VTiSi (I4/mmm)
functional: HSE06
formation energy: -0.43 eV/atom

PtCdAgZn (P4mm), on the lattice of PtAuAgZn
functional: r²SCAN
mean nearest-neighbour distance: 2.709 Å
avg. NN distance at the Cd site (12 neighbors): 2.881 Å

Cu2HgIn2Se3S2 (Cm)
functional: PET-OMAD-S (machine-learned potential)
frequency of the lowest Γ-point optical mode (negative values denote imaginary frequencies): 24.21 cm-1

AgAlCo₂ (P3m1, no. 156), -1% [11̄00] uniaxial strain
functional: r²SCAN
frequency of the lowest Γ-point optical mode (negative values denote imaginary frequencies): 67.61 cm-1

C2A (Fmmm, no. 69)
functional: SevenNet-l3i5 (machine-learned potential)
bulk elastic modulus: 126 GPa

IrTi (Cmmm, no. 65)
functional: optB88-vdW
density of states within about 0.4 eV of the Fermi energy: 0.824 states/eV per atom

FeSi2 (P4/mmm)
functional: r²SCAN
formation energy: -0.21 eV/atom
observed: formation enthalpy -77.8 kJ/mol (tetragonal)

AlB2-type tantalum diboride (P6/mmm, no. 191)
functional: GGA-PBEsol
electron mean free path (EMFP) at room temperature: 6.662 nm